First-principles data

With r²SCAN+rVV10, we obtain for La2GaSb in Cmcm a Ga–Ga nearest-neighbor distance of 2.77 Å and a first-neighbor distance r(La–Sb) of 3.19 Å.